At the HSE06 on r2SCAN+rVV10 geometries level, La-doped monoclinic HfO2 (P21/c) with La on 6.25% of cation sites and charge-compensating vacancies on 1.56% of O sites (Hf30La2O63 SQS supercell, one configuration, matched to the polar phase's (001) plane at +3% biaxial strain, own lowest-energy orientation) (remark: not checked against measurements) shows a theoretical Eg (counting any defect levels) of 5.1 eV.
At the harmonic transition-state theory on r2SCAN+rVV10//rev-vdW-DF2 level, Ni(C2H5)Cl* → Ni(C2H4)Cl* + H* on the Al-terminated Ni2Al3(10-11) surface (remark: the same calculation in rev-vdW-DF2 missed its lab check on barriers; the barrier may be too low, as DFT didn't follow the whole path) shows a log10 of the rate constant of the forward reaction in s⁻¹ at 200 °C of 10.6, a log10 of the rate constant of the forward reaction in s⁻¹ at 300 °C of 11.0 and a log10 of the rate constant of the forward reaction in s⁻¹ at 400 °C of 11.2.
According to RPBE//r2SCAN+rVV10, the reaction O-H* + ZrCl4 → O-ZrCl3* + HCl (first ligand exchange) on hydroxylated bixbyite In2O3(111), with 3.4 bridging OH per nm² (1.78 nm² cell) (remark: not checked against measurements; includes a rearrangement of the surface) has an initial-state adsorption energy ΔE_ads (negative if energetically favourable) of -0.64 eV.
At the r2SCAN+rVV10 level, one N2 molecule in Na2Si2O5 (amorphous) (static structure, most stable location in one simulation box, center-to-nearest-atom distance in undisturbed glass: 2.31 Å, shortest contact: N···Na 2.61 Å) (remark: a learned potential made the glass; bonds of the glass change) shows a sum of the net Bader charges of the molecule's atoms of -0.05 e, a bond distance within the molecule of 1.113 angstrom, a max. glass-atom displacement of 0.56 angstrom and a glass strain energy of 0.10 eV.
According to RPBE//rev-vdW-DF2, Al(CH3)3* → Al(CH3)2* + CH3* on the (110) face of RhAl, Al/Rh-terminated, with 5.9 Cl nm⁻² preadsorbed (surface cell area 1.01 nm²) (remark: the layer rearranges into a higher form than its reference, and a lower one may exist; the clean surface's value is doubtful) has a transition-state energy relative to that on the clean surface, both referenced to the gas phase of 1.30 eV.
At the r2SCAN molecular dynamics level, one impact of a neutral 35 eV Ar atom on Mo(110)-(2×1)-O, 0.5 ML O in threefold hollow sites (perpendicular impact 0.1 Å from the middle of the biggest gap between the top atoms, trajectory 1.57 Å from Mo 0.1 Å under the top and 1.60 Å from Mo 0.1 Å under the top, substrate T = 0 K) (remark: one trajectory, not a mean) shows a maximum depth d_max of Ar below the topmost host atom (negative above it) of 0.66 angstrom, a minimum over time of the distance from the projectile to the nearest Mo atom of 1.75 angstrom, a minimum over time of the distance from the projectile to the nearest O atom of 2.65 angstrom, a maximum recoil energy of any Mo target atom of 5.69 eV and a maximum recoil energy of any O target atom of 0.55 eV.
According to PBEsol on HSE06 geometries, the (Nb_{Hf}–La_{Hf}) defect complex in monoclinic HfO2 (charge +2, spin 1, about C1 symmetry, nucleus: La with 7 O at 2.31 to 2.43 Å, part of the defect, 4.3 Å from the atom with the most spin) (remark: the isotropic part lacks core polarization) has an A_iso(¹³⁹La) of 52.5 MHz and an axial component T of the ¹³⁹La A-tensor (A∥ = a_iso + 2T) of 20.3 MHz.
At the RPBE//rev-vdW-DF2 level, the reaction HfCp2* → Hf(cyclo[CCHCHCHCH])(Cp)* + H* on Si-terminated HfSi(210) (axes b < c < a) shows a forward activation barrier from the adsorbed reactant of 0.48 eV.